Calculated properties

r2SCAN run on Ga7N3SbAs3 (space group R3) finished: E_f = -0.26 eV per atom
r2SCAN run on Sr-Cu-Ga compound Sr2CuGa (space group R3m) finished: E_f = -0.28 eV per atom
HSE06 run on RuIr3S8 (space group R-3) (remark: doubtful: it includes the strain energy of another functional's geometry) finished: E_f = -0.46 eV per atom
MACE-MPA-0 (machine-learned potential) run on potassium lanthanum zirconium oxide KLaZr2O6 (space group I-42m) finished: E_f = -3.29 eV per atom
r2SCAN run on yttrium gallium nitride YGaN2 (space group P3_121) finished: E_f = -1.17 eV per atom
r2SCAN+D3(BJ) run on Ni4TeSSe6 (space group Cm) finished: E_f = -0.33 eV per atom
MACE-MPA-0 (machine-learned potential) run on Ni2AuGa (space group Pmma) finished: E_f = -0.21 eV per atom
HSE06 run on manganese tantalum fluoride MnTa2F12 (space group P-1) (remark: doubtful: it includes the strain energy of another functional's geometry) finished: E_f = -3.30 eV per atom